According to MACE-MPA-0 (machine-learned potential), a Rb substitutional on Cs in cesium calcium cadmium telluride (Cs2CaCd2Te4) [No. 2] (substitution level 1/8) has a substitution energy of 0.1 eV.
At the GGA-PBEsol level, Sn substituting for P (next to 2 Nb and 4 Ta) in TaNbAsP [P1] (1 in 12) shows a substitution energy of 3.3 eV.
According to r²SCAN, Ta substituting for Zr in ZrCu5 [P6/mmm] (1 in 6) has a substitution energy of 1.9 eV.
At the r2SCAN+D3(BJ)+SOC level, a Zn substitutional on Cd in CdHg2STe2 [No. 8] (substitution level 1/6) (remark: doubtful: it includes the strain energy of another functional's geometry) shows a substitution energy of -0.1 eV.
According to r2SCAN+rVV10, a Mn substitutional on Si in hexagonal chromium disilicide (substitution level 1/18) (remark: doubtful: it includes the strain energy of another functional's geometry) has a substitution energy of 0.9 eV.
According to r²SCAN, Cu substituting for Pd (site 2 of 3) in Y2Pd4GaSn3 [C222] (1 in 12) has a substitution energy of 0.8 eV.
According to GGA-PBEsol, a C substitutional on N in InGaNAs [No. 26] (substitution level 1/8) has a substitution energy of 2.3 eV.
At the r2SCAN+D3(BJ)-ATM level, a K substitutional on Ba in intermetallic BaRhIrSn2 [No. 119] (substitution level 1/5) shows a substitution energy of 1.4 eV.
At the vdW-DF3-opt1 level, a Hf substitutional on Ta in intermetallic TiTaCo2Al4 [No. 99] (substitution level 1/4) shows a substitution energy of -0.4 eV.
According to MACE-MPA-0 (machine-learned potential), a Ni substitutional on Cu in chalcopyrite CuBS2 (substitution level 1/8) has a substitution energy of 0.2 eV.
According to PET-MAD-S 1.6 (machine-learned potential), a Nb substitutional on Ta (site 2 of 2) in zirconium titanium tantalum silicide (ZrTiTa2Si8) [No. 25] (substitution level 1/8) has a substitution energy of -0.4 eV.
At the r²SCAN level, a Sc substitutional on Hf in intermetallic Hf2Mn3Ga [No. 166] (substitution level 1/8) shows a substitution energy of 0.2 eV.